First-principles data

compound; symmetry; case; theory; remark; result
TiCu4; Pnma; -; vdW-DF3-opt1; -; mean density of states in a window of roughly ±0.4 eV centred on E_F 0.423 states/eV per atom
SrMgCu2Si2; P-3m1; -; r2SCAN+SOC; -; mean density of states in a window of roughly ±0.4 eV centred on E_F 0.384 states/eV per atom
B2 CoZr; No. 221; neutral missing Co atom (v_Co), supercell size: 32 atoms; DFT-PBEsol; not the ground state; "mean density of states in a window of roughly ±0.4 eV centred on E_F 1.069 states/eV per atom; electron spin polarization in an energy window around E_F 1.36 %; M_tot per cell 6.185 μB; largest local magnetic moment (spin contribution) 0.797 μB"
orthorhombic IrTaSi; No. 62; -; TASK; -; mean density of states in a window of roughly ±0.4 eV centred on E_F 0.223 states/eV per atom
ReZrSe4; -; Bi-on-Re substitution (Bi_Re) in a sheet, 1 out of 6; DFT-PBEsol; -; mean density of states in a window of roughly ±0.4 eV centred on E_F 0.397 states/eV per atom
tetragonal GaZnNi; No. 131; neutral Zn-on-Ni antisite defect (Zn_Ni), supercell size: 24 atoms; DFT-r2SCAN; -; mean density of states in a window of roughly ±0.4 eV centred on E_F 0.340 states/eV per atom
tetragonal Nb5Se4; No. 87; -; SG4; -; mean density of states in a window of roughly ±0.4 eV centred on E_F 0.531 states/eV per atom
tetragonal Ir2TaTi5; No. 115; neutral missing Ti atom (v_Ti) (site 2 of 2), supercell size: 32 atoms; DFT-PBEsol; -; mean density of states in a window of roughly ±0.4 eV centred on E_F 1.145 states/eV per atom